Formula, Symmetry, Method, cv at 298 K [J/(g K)]
lithium manganate(V), "Pmn2₁, #31", r2SCAN+U, 1.02
NaSmCoWO₆, "P2₁, #4", r2SCAN+U, 0.383
Ba₂NbWN₅, "Cmc2₁, #36", DFT (r2SCAN), 0.280
ZnC2O4N4H6, Pc, r2SCAN+rVV10, 0.861
Na₂PtTeO₆, "P-31c, #163", DFT (r2SCAN), 0.404
isokite (CaMg(PO₄)F), -, DFT (r2SCAN), 0.773
Mg3HfZr2N6, C2/m, DFT (r2SCAN), 0.439
calcium pentafluoroaluminate, "P2₁/c, #14", DFT (r2SCAN), 0.859
La2SiO4Se, Pbcm, DFT (r2SCAN), 0.341
Ba₂InAlSe₅, "Cmc2₁, #36", r2SCAN+rVV10, 0.264
K₄Cu₂SbAs, "Amm2, #38", r2SCAN+rVV10, 0.403
monocalcium aluminate, "P6₃, #173", DFT (r2SCAN), 0.757
hafnium sulphate, "Pnma, #62", DFT (r2SCAN), 0.464
Ag₂MgSiS₄, "I-42m, #121", DFT (r2SCAN), 0.444
Mg₃MnS₄, "P2/c, #13", DFT (r2SCAN), 0.709
Cd₂Zn₂TeSe₃, "C2, #5", r2SCAN+rVV10, 0.266
BaSrAuP, F-43m, r2SCAN+rVV10, 0.215
RbCrUO₆(OH)·H₂O, "P2₁/c, #14", DFT (r2SCAN), 0.466
Lu₂(SO₄)₃, "R-3c, #167", DFT (r2SCAN), 0.431
Ba₂Ag₂AsP, "P-6m2, #187", r2SCAN+rVV10, 0.243
Cu₂Nb₈O₂₁, "C2/m, #12", DFT (r2SCAN), 0.478
monoclinic Cu2SiS3, Cc, DFT (r2SCAN), 0.518
Ag2CdSiSeS3, Cm, DFT (r2SCAN), 0.341
barium selenate, "P2₁/c, #14", DFT (r2SCAN), 0.404
BaMgMnTe₃, "Cmcm, #63", r2SCAN+rVV10, 0.242
RbDyZnTe3, Cmcm, r2SCAN+rVV10, 0.210
SrLa₂Se₄, "Fd-3m, #227", r2SCAN+rVV10, 0.249
Cs₄Mn₂PdF₁₂, "I4₁/amd, #141", r2SCAN+U, 0.427
LiBaP, P63/mmc, r2SCAN+rVV10, 0.389
Zn₄MnSe₄S, "Imm2, #44", DFT (r2SCAN), 0.353
BaLu₂Te₄, "Pnma, #62", r2SCAN+rVV10, 0.172
Na₂SrMgBi₂, "Pmc2₁, #26", r2SCAN+rVV10, 0.252